Computed values

At the r2SCAN+rVV10 level, a (010)-oriented surface of orthorhombic platinum silicide [#62] (3.6-Å-thick slab) (remark: doubtful: it includes the strain energy of another functional's geometry) shows a specific surface energy of 1.46 J/m². Experiment gives the (110) surface of GaAs (F-43m) a surface energy of 0.76 J/m² (single crystal, (110) face, double cantilever beam). According to MACE-MPA-0+D3(BJ) (machine-learned potential), a (110)-oriented surface of gallium arsenide (GaAs) (6.0-Å-thick slab) has a specific surface energy of 0.83 J/m². At the PET-OMat-S (machine-learned potential) level, the (10-11) surface of Ni3S2 [R32] (4.1 Å film) shows a specific surface energy of 0.77 J/m². At the DFT-PBE level, a (10-10)-oriented surface of dihafnium sulfide (Hf2S) [#194] (5.8-Å-thick slab) (remark: doubtful: it includes the strain energy of another functional's geometry) shows a specific surface energy of 2.17 J/m². According to DFT (LDA), a (001)-oriented surface of MnP-type zirconium monotelluride [#62] (10.5-Å-thick slab) (remark: doubtful: it includes the strain energy of another functional's geometry) has a specific surface energy of 1.35 J/m². According to DFT (LDA), a (100)-oriented surface of SrAg2As2 [#129] (8.8-Å-thick slab) (remark: doubtful: it includes the strain energy of another functional's geometry) has a specific surface energy of 0.92 J/m². At the PET-OMat-S (machine-learned potential) level, a (110)-oriented surface of TiRuTe [#216] (8.6-Å-thick slab) shows a specific surface energy of 1.22 J/m². At the DFT-PBE level, a (100)-oriented surface of In5N2P3 [#44] (3.9-Å-thick slab) (remark: doubtful: it includes the strain energy of another functional's geometry) shows a specific surface energy of 0.52 J/m². According to SCAN, a (110)-oriented surface of CsCl-type cesium bromide [#221] (15.0-Å-thick slab) (remark: doubtful: it includes the strain energy of another functional's geometry) has a specific surface energy of 0.17 J/m². According to DFT-PBE, a (001)-oriented surface of orthorhombic manganese phosphide (8.8-Å-thick slab) has a specific surface energy of 1.95 J/m². At the DFT-PBEsol level, a (11-20)-oriented surface of Zn2STe [#160] (6.1-Å-thick slab) shows a specific surface energy of 0.33 J/m². Measurements on K (bcc, Im-3m) find a mean surface energy of 0.149 J/m². At the DFT (r2SCAN) level, a (110)-oriented surface of bcc potassium (11.1-Å-thick slab) (remark: doubtful: it includes the strain energy of another functional's geometry) shows a specific surface energy of 0.11 J/m². At the DFT-PBE level, a (10-11)-oriented surface of SrAl2Si2 [#164] (6.5-Å-thick slab) shows a specific surface energy of 0.92 J/m². At the PET-OMAD-S (machine-learned potential) level, the (010) surface of WP2 [Cmc21] (5.6 Å film) shows a specific surface energy of 1.35 J/m². At the DFT-PBEsol level, a (111)-oriented surface of Au3Zn [#221] (7.0-Å-thick slab) shows a specific surface energy of 0.93 J/m². At the DFT-PBEsol level, a (100)-oriented surface of WFeCo2P2 [#31] (5.4-Å-thick slab) shows a specific surface energy of 2.57 J/m². According to DFT (LDA), a (11-20)-oriented surface of wurtzite indium antimonide [#186] (4.7-Å-thick slab) (remark: doubtful: it includes the strain energy of another functional's geometry) has a specific surface energy of 0.41 J/m². According to PET-MAD-S 1.6 (machine-learned potential), a (10-10)-oriented surface of Laves phase Mg2Cu3Si (4.3-Å-thick slab) has a specific surface energy of 1.38 J/m². According to SevenNet-0 (machine-learned potential), a (110)-oriented surface of antifluorite magnesium stannide (9.5-Å-thick slab) has a specific surface energy of 0.59 J/m². According to DFT-PBEsol, a (100)-oriented surface of LaCoSi [#129] (10.0-Å-thick slab) has a specific surface energy of 1.30 J/m². According to DFT-PBEsol, a (001)-oriented surface of scheelite-type silver perrhenate (11.3-Å-thick slab) has a specific surface energy of 0.22 J/m². According to DFT-PBEsol, the (101) surface of SrFe2As2 [I4/mmm] (7.4 Å film) has a specific surface energy of 1.37 J/m². According to DFT (LDA), the (100) surface of YB4 [P4/mbm] (10.5 Å film) has a specific surface energy of 2.89 J/m². At the DFT-PBEsol level, a (11-20)-oriented surface of lutetium fluoride (LuF3) [#164] (5.8-Å-thick slab) shows a specific surface energy of 0.53 J/m².